Calculated properties

r²SCAN+U shifted to the HSE06 gap gives Co2Fe3Sb(PO4)6 [P1, No. 1] a RI at 589 nm (vibration direction 58° from a) of 1.79, a real part of the refractive index at 589 nm with the electric field 55° off the b axis of 1.80 and a principal refractive index at 589 nm (axis inclined 35° to c) of 1.80.
r²SCAN shifted to the HSE06 gap gives the strontium lanthanum oxide Sr3La4O9 [R3, No. 146] an ordinary-ray index of refraction at a wavelength of 589 nm of 1.94 and a refractive index for 589 nm light polarised parallel to the c-axis of 1.92.
r²SCAN+rVV10 shifted to the HSE06 gap gives NH4VO2(HPO4) [Pca21, No. 29] a refractive index na at 589 nm of 1.96, a refractive index n along [010] at λ = 589 nm of 1.76 and a refractive index for 589 nm light polarised parallel to the c-axis of 1.84.
r²SCAN+rVV10 shifted to the HSE06 gap predicts that In2ZrBr4Cl2 [C2/m, No. 12] has a RI at 589 nm (vibration direction 63° from a) of 2.30, a refractive index n along [010] at λ = 589 nm of 2.30 and a principal refractive index at 589 nm (axis inclined 25° to c) of 2.40.
When CoCO3 (R-3c) is measured, the refractive index is 1.855 (at 589 nm, in the basal plane, 298 K) and the refractive index is 1.6 (at 589 nm, along c, 298 K). r²SCAN+U shifted to the HSE06 gap predicts that CoCO3 (cobalt(II) carbonate) [Cmcm, No. 63] has a refractive index na at 589 nm of 1.68, a refractive index n along [010] at λ = 589 nm of 1.89 and a refractive index for 589 nm light polarised parallel to the c-axis of 1.87.
r²SCAN shifted to the HSE06 gap+SOC gives Rb2CdI2Cl2 [I4/mmm, No. 139] an ordinary-ray index of refraction at a wavelength of 589 nm of 1.84 and a refractive index for 589 nm light polarised parallel to the c-axis of 1.95.
r²SCAN shifted to the HSE06 gap predicts that Y2Cr3O12 (yttrium chromate(VI)) [Fddd, No. 70] has a refractive index na at 589 nm of 2.29, a refractive index n along [010] at λ = 589 nm of 2.17 and a refractive index for 589 nm light polarised parallel to the c-axis of 2.17.
In experiments on CaNiSi2O6 (C2/c), the refractive index is 1.7362 (clinopyroxene, at 589 nm, least principal value). r²SCAN+U shifted to the HSE06 gap predicts that Ni-diopside (CaNiSi2O6) has a principal refractive index at 589 nm (axis inclined 34° to c) of 1.71, a refractive index n along [010] at λ = 589 nm of 1.73 and a RI at 589 nm (vibration direction 50° from a) of 1.75.
r²SCAN+rVV10 shifted to the HSE06 gap gives RbInSnAs2 [C2/m] a principal refractive index at 589 nm (axis inclined 16° to c) of 3.65, a refractive index n along [010] at λ = 589 nm of 5.18 and a RI at 589 nm (vibration direction 16° from a) of 5.80.
r²SCAN+U shifted to the HSE06 gap predicts that CaCoSi4O10 [Ccce, No. 68] has a refractive index na at 589 nm of 1.63, a refractive index n along [010] at λ = 589 nm of 1.62 and a refractive index for 589 nm light polarised parallel to the c-axis of 1.61.
r²SCAN+rVV10 shifted to the HSE06 gap predicts that the lithium silver osmium chloride Li2AgOsCl8 [P-1, No. 2] has a principal refractive index at 589 nm (axis inclined 4° to c) of 1.41, a real part of the refractive index at 589 nm with the electric field 35° off the b axis of 2.04 and a RI at 589 nm (vibration direction 45° from a) of 2.37.
r²SCAN+U shifted to the HSE06 gap predicts that the strontium chromium tin fluoride SrCrSn2F8 [Pmmm, No. 47] has a refractive index na at 589 nm of 1.76, a refractive index n along [010] at λ = 589 nm of 1.74 and a refractive index for 589 nm light polarised parallel to the c-axis of 1.74.
Experimentally, Ca(IO3)2·H2O (P21/c) has a refractive index of 1.7985 (brueggenite, at 589 nm). r²SCAN shifted to the HSE06 gap predicts that brüggenite (Ca(IO3)2·H2O) has a principal refractive index at 589 nm (axis inclined 42° to c) of 1.88, a RI at 589 nm (vibration direction 37° from a) of 1.90 and a refractive index n along [010] at λ = 589 nm of 1.97.
r²SCAN shifted to the HSE06 gap+SOC predicts that the strontium magnesium bismuth hydride SrMgBiH [P4/nmm, No. 129] has an ordinary-ray index of refraction at a wavelength of 589 nm of 3.95 and a refractive index for 589 nm light polarised parallel to the c-axis of 3.85.
r²SCAN shifted to the HSE06 gap gives ordered Hf0.5Ti0.5O2 [P1, No. 1] a refractive index at 589 nm normal to the ac plane of 2.18, a principal refractive index at 589 nm (axis inclined 7° to c) of 2.29 and a refractive index at 589 nm nearly normal to the bc plane of 2.31.
r²SCAN shifted to the HSE06 gap predicts that TlEr2Cu3S5 [Cmcm] has a refractive index na at 589 nm of 2.91, a refractive index n along [010] at λ = 589 nm of 2.96 and a refractive index for 589 nm light polarised parallel to the c-axis of 3.08.
r²SCAN shifted to the HSE06 gap gives CsRe3O6F10 [P-1] a RI at 589 nm (vibration direction 15° from a) of 1.63, a principal refractive index at 589 nm (axis inclined 6° to c) of 1.76 and a real part of the refractive index at 589 nm with the electric field 22° off the b axis of 1.83.
r²SCAN+rVV10 shifted to the HSE06 gap predicts that C13H14F2N6O2 [P-1, No. 2] has a real part of the refractive index at 589 nm with the electric field 57° off the b axis of 1.54, a RI at 589 nm (vibration direction 36° from a) of 1.76 and a principal refractive index at 589 nm (axis inclined 25° to c) of 1.80.
r²SCAN+rVV10 shifted to the HSE06 gap predicts that the rubidium yttrium uranium selenide Rb2YUSe4 [P2/m, No. 10] has a refractive index n along [010] at λ = 589 nm of 1.88, a RI at 589 nm (vibration direction 4° from a) of 1.98 and a refractive index at 589 nm for light polarized nearly perpendicular to the ab plane of 2.25.
r²SCAN+rVV10 shifted to the HSE06 gap predicts that RbCaNpBr6 [P-31c] has an ordinary-ray index of refraction at a wavelength of 589 nm of 1.72 and a refractive index for 589 nm light polarised parallel to the c-axis of 1.69.
r²SCAN shifted to the HSE06 gap predicts that CuMnGaS4 [P4122] has an ordinary-ray index of refraction at a wavelength of 589 nm of 3.27 and a refractive index for 589 nm light polarised parallel to the c-axis of 3.18.
r²SCAN shifted to the HSE06 gap gives K2C2O4 [Pbam] a refractive index na at 589 nm of 1.68, a refractive index n along [010] at λ = 589 nm of 1.60 and a refractive index for 589 nm light polarised parallel to the c-axis of 1.45.
r²SCAN+U shifted to the HSE06 gap gives the silver zinc cobalt fluoride AgZnCo2F8 [Cmmm, No. 65] a refractive index na at 589 nm of 1.35, a refractive index n along [010] at λ = 589 nm of 2.35 and a refractive index for 589 nm light polarised parallel to the c-axis of 1.29.
r²SCAN+U shifted to the HSE06 gap gives MnSb2O6 (manganese antimonate) [P321, No. 150] an ordinary-ray index of refraction at a wavelength of 589 nm of 2.04 and a refractive index for 589 nm light polarised parallel to the c-axis of 2.00.